Sc2Bi2TeSe (P4mm) was studied in r²SCAN+SOC (remark: doubtful: it includes the strain energy of another functional's geometry), where its ΔH_mix relative to ScBiTe (P4/nmm) and ScBiSe (P4/nmm) equals 21.50 meV atom⁻¹.